Within r²SCAN+rVV10, the band of the wag of NH2 bonded to Hf and Si (mixed with the twist of NH2 bonded to Hf and Si; the 2nd highest in wavenumber of 4 such; one mode per cell) at the reacting site after the step N-H* + HfBr4 → N-HfBr3* + HBr on β-Si3N4(0001) with 6.0 NH2 and 6.0 NH per nm² (1.5 nm² cell) (remark: not checked against measurements; the product may have lower forms) is found to have an IR intensity per cell with the field normal to the surface of 1.5 km/mol.

Within GGA-PBEsol, the band of the bend of OH bonded to Si (the 3rd highest in wavenumber of 6 such; one mode per cell) at the reacting site before the step Si-O-H* + HfCl4 → Si-O-HfCl3* + HCl (earlier: SiCl4 binds at O-H and loses Cl as HCl, then H2O replaces the grafted group's Cl with OH, releasing HCl (three times)) on Q³ α-cristobalite SiO2(101) surface (4.9 SiOH nm⁻²) (A_cell = 1.6 nm²) (remark: not checked against measurements; rough, from few k-points) is found to have an in-plane infrared intensity I_x + I_y per cell of 45 km/mol.

Within r²SCAN+rVV10, the band of the antisymmetric C-H stretch of CH3 bonded to C (one mode per cell) at the reacting site before the step Et* + H* → C2H6 (earlier: C2H6 dissociates at a bond to H) on Rh(111) (clean) (A_cell = 1.0 nm²) (remark: not checked against measurements) is found to have an IR intensity per cell with the field normal to the surface of 0.2 km/mol.

Within GGA-PBEsol, the band of the rock of SiH2 bonded to two O (mixed with the skeletal bend at SiH2 bonded to two O; one mode per cell) at the reacting site after the step O-H* + O-SiH3* → (O)2SiH2* + H2 (earlier: SiH3(NiPr2) binds at O-H and loses NiPr2 as HNiPr2) on amorphous InGaZnO4 surface model (OH coverage = 6.9 nm⁻²) (A_cell = 1.2 nm²) (remark: not checked against measurements; one small patch, and a learned potential made the glass; the product may have lower forms; rough, from few k-points) is found to have an in-plane infrared intensity I_x + I_y per cell of 140 km/mol.

Within r²SCAN+rVV10, the band of the bend of GeH bonded to three Si (2 modes per cell) at the reacting site before the step Cl* + H* → HCl(g) (at the two atoms of one dimer (Si-Cl and Ge-H)) on otherwise clean Si(001)-(2×1) surface (A_cell = 2.4 nm²) (remark: not checked against measurements) is found to have an IR intensity per cell with the field normal to the surface of 5.1 km/mol.

Within r²SCAN+rVV10, the band of the symmetric C-H stretch of CH2 bonded to C and three Ru (one mode per cell) at the reacting site before the step ZnEt* → Zn* + Et* (earlier: ZnEt2 dissociates at its bond to Et) on Ru(0001) (clean) (A_cell = 1.0 nm²) (remark: not checked against measurements) is found to have an IR intensity per cell with the field normal to the surface of 2.1 km/mol.

Within r²SCAN+rVV10, the band of the antisymmetric C-H stretch of CH2 bonded to C and Zn (mixed with the antisymmetric C-H stretch of CH3 bonded to C; one mode per cell) at the reacting site after the step ZnEt2 → ZnEt* + Et* on Ir(111) (clean) (A_cell = 1.0 nm²) (remark: not checked against measurements; noisy force constants; the product may have lower forms) is found to have an IR intensity per cell with the field normal to the surface of 0.1 km/mol.

Within GGA-PBEsol, the band of the symmetric Ti-O stretch of OH bonded to three Ti (mixed with the symmetric Ti-O stretch of O bonded to three Ti; the lower in wavenumber of 2 such; one mode per cell) on TiN(111) with a full layer of O on the sites of the next N layer and H on one O in three (A_cell = 0.9 nm²) (remark: not checked against measurements; an idealized termination) is found to have an IR intensity per cell with the field normal to the surface of 0.6 km/mol.

Within GGA-PBEsol, the band of the rock of CH3 bonded to C (mixed with the rock of CH3 bonded to N; C-C stretch of CH3 bonded to C; the higher in wavenumber of 2 such; 4 modes per cell) at the reacting site after the step O-H* + Hf(NEtMe)4 → O-Hf(NEtMe)3* + HNEtMe on Ge(100)-(2×1), with one OH and one H on each dimer, and every OH on the same side of the row (1.3 nm² cell) (remark: not checked against measurements; the product may have lower forms; rough, from few k-points) is found to have an in-plane infrared intensity I_x + I_y per cell of 29 km/mol.

The band of the bend of NH bonded to two Hf and Mo (the lower in wavenumber of 2 such; one mode per cell) at the reacting site after the step N-H* + MoO2Cl2 → N-MoO2Cl* + HCl on monoclinic HfO2(001) after amination, bearing bridging NH2 at 3.8 nm⁻² and bridging OH at 3.8 nm⁻² (A_cell = 1.1 nm²) was studied in GGA-PBEsol (remark: not checked against measurements; the product may have lower forms), where its IR intensity per cell with the field normal to the surface equals 0.2 km/mol.

Within GGA-PBEsol, the band of the bend of OH bonded to two Al and Zn (the 3rd highest in wavenumber of 3 such; 2 modes per cell) at the reacting site after the step O-SiMe3* + ZnEt2 → O-ZnEt* + SiMe3Et (earlier: SiMe3(NMe2) binds at O-H and loses NMe2 as HNMe2) on hydroxylated α-Al2O3(0001), with 15.3 bridging OH per nm² (1.4 nm² cell) (remark: not checked against measurements; another conformer than in r2SCAN+rVV10; the product may have lower forms; rough, from few k-points) is found to have an in-plane infrared intensity I_x + I_y per cell of 480 km/mol.

The band of the C-O stretch of O bonded to C and two Mo (the lower in wavenumber of 2 such; one mode per cell) at the reacting site after the step W(CO)6 → W(CO)5* + CO* on Mo(110) (clean) (A_cell = 1.1 nm²) was studied in rev-vdW-DF2 (remark: not checked against measurements; the product may have lower forms), where its IR intensity per cell with the field normal to the surface equals 1.1 km/mol.

The band of the antisymmetric deformation of CH3 bonded to C (2 modes per cell) at the reacting site after the step EtSH → SEt* + H* (EtSH dissociates at a bond to H) on bare W(110) (1.1 nm² cell) was studied in GGA-PBEsol (remark: not checked against measurements; the product may have lower forms), where its IR intensity per cell with the field normal to the surface equals 4.4 km/mol.

Within GGA-PBEsol, the band of the rock of CH3 bonded to N (mixed with the antisymmetric deformation of CH3 bonded to N; the highest in wavenumber of 3 such; 3 modes per cell) at the reacting site after the step O-H* + Hf(NMe2)4 → O-Hf(NMe2)3* + HNMe2 on Si0.5Ge0.5(100) with each dimer bearing OH at its Si end and H at its Ge end, on alternating sides from dimer to dimer along the row (A_cell = 1.2 nm²) (remark: not checked against measurements; one random arrangement of the alloy; the product may have lower forms) is found to have an IR intensity per cell with the field normal to the surface of 16 km/mol.

Within GGA-PBEsol, the band of the antisymmetric C-H stretch of CH3 bonded to N (mixed with the C-H stretch of CH3 bonded to Si; the lower in wavenumber of 2 such; 2 modes per cell) at the reacting site after the step SiMe3(NMe2) → SiMe3* + NMe2* on clean β-Ga2O3(010) surface (A_cell = 1.4 nm²) (remark: not checked against measurements; the product may have lower forms) is found to have an IR intensity per cell with the field normal to the surface of 6.4 km/mol.

Within r²SCAN+rVV10, the band of the Hf-Cl stretch of Cl bonded to Hf (mixed with the Zn-S stretch of SH bonded to Hf and Zn; one mode per cell) at the reacting site after the step S-H* + HfCl4 → S-HfCl3* + HCl on cubic (zinc-blende) ZnS(110) with H2S adsorbed two-thirds molecularly and one-third dissociatively as SH and H, at one molecule per surface Zn site (A_cell = 1.2 nm²) (remark: not checked against measurements; the product may have lower forms) is found to have an IR intensity per cell with the field normal to the surface of 1.4 km/mol.